HSE06+D3(BJ)//r2SCAN+rVV10 run on Ni 4-atom cluster on α-cristobalite SiO2(101) with 4.9 F per square nanometre, most stable structure located, not reacted with the substrate (remark: the same calculation in r2SCAN+rVV10 missed its lab check; the program warned about an electronic state) finished: cohesive energy per atom of the adsorbed cluster, including its bonding to the surface, vs. free atoms (positive = bound) = 1.65 eV
transition-state theory on RPBE with r2SCAN+rVV10's prefactor run on isolated Cu adatom at an Bi-alloyed A-type step edge on Cu(111) (Bi in alternate edge sites) (remark: the same calculation in r2SCAN+rVV10 missed its lab check on barriers; the adatom is metastable, as it's lower once it enters or rearranges the surface; the added element's arrangement is assumed; the prefactor is assumed, and may be tenfold off) finished: per-path rate constant for interlayer exchange down the step at 25 °C = 590000 s⁻¹, per-path rate constant for interlayer exchange down the step at 100 °C = 1.2e+07 s⁻¹, per-path rate constant for interlayer exchange down the step at 250 °C = 3.8e+08 s⁻¹, per-path rate constant for interlayer exchange down the step at 400 °C = 2.6e+09 s⁻¹
a collision-limit estimate on ωB97M-V//PBE0-D3(BJ) run on gas-phase reaction Sb(NHMe)3 → Sb(NHMe)2 + NHMe (remark: not checked against measurements) finished: log10 k∞ (s⁻¹), upper bound, 200 °C = -8.8, log10 k∞ (s⁻¹), upper bound, 300 °C = -3.9, log10 k∞ (s⁻¹), upper bound, 400 °C = -0.5
HSE06-D3(BJ)//r2SCAN+rVV10 run on amorphous WO3 with 4.1 OH per nm² (a model of tungsten's native oxide), reaction C4H9S* → C4H8 + S* + H* at a full inhibitor layer of butanethiol (bound by BuSH + OH* → C4H9S* + H2O; 4.1 per nm²), 1.46 nm² cell (remark: r2SCAN+rVV10 missed its lab check on layers' densities and losses; one patch of a glass that a learned potential made) finished: Ea = 2.00 eV, energy of reaction to the adsorbed products = 1.07 eV, reaction energy with products at infinite separation = 1.63 eV, energy required to desorb the gaseous product = 0.56 eV
optB88-vdW//r2SCAN+rVV10 run on a-Si3N4 with an areal density of 4.3 per nm² for NH2 and 4.3 per nm² for NH, reaction N-H* + Hf(NMe2)4 → N-Hf(NMe2)3* + HNMe2 (Hf(NMe2)4 = tetrakis(dimethylamido)hafnium) at a full inhibitor layer of methanesulfonic acid (bound by MeSO3H + NH2* → CH3SO3* + NH3; 3.4 per nm²), less one molecule per cell,, in-plane cell area 1.16 nm² (remark: not checked against measurements; its edge-sharing tetrahedra may be unusually reactive; one patch of a glass that a learned potential made; the slab has a lower form) finished: transition-state energy relative to the separated reactants = 0.19 eV, reaction barrier from the adsorbed state = 1.40 eV, increase in TS energy caused by the inhibitor, relative to the uninhibited surface, each at its best site = 1.13 eV, reaction energy from the separated reactants to the adsorbed products = -0.14 eV, ΔE, separated reactants → separated products = -0.24 eV
r2SCAN run on Zn/Si co-substituted wurtzite Al0.67Sc0.33N with cation-site fractions of 4.17% Zn and 4.17% Si, zero stress, one Al28Sc16Si2Zn2N48 special quasirandom structure (SQS) (remark: the same calculation in HSE06 missed its lab check) finished: calculated E_gap (counting any defect levels) = 3.34 eV
r2SCAN run on Al-doped Σ3 (112)[1-10] symmetric tilt grain boundary of fcc Ir, optimal segregation site, A = 0.72 nm² per solute atom finished: solute-to-nearest-Ir distance for the Al solute = 2.59 angstrom, Bader charge on the Al solute atom = 2.29 e, Voronoi volume VV of solute Al = 14.2 Å^3
r2SCAN run on low-density non-crystalline InGaZnO4 (mass density 5.24 g/cm³), Ga atom (bonded to 4 O at 1.83 to 1.90 Å), defect-free quenched configuration #7 (remark: such values missed their lab check; a learned potential made the glass) finished: ⁷¹Ga quadrupole coupling C_Q (eQV_zz/h) = -16.1 MHz, electric field gradient asymmetry parameter = 0.86